Crystal & Space group & System & Theory & V/N [A^3/atom] \\
\hline
γ′-trinickel aluminide & Pm-3m, #221 & -2% biaxial strain in the (001) plane & EAM (force field) & 10.8 \\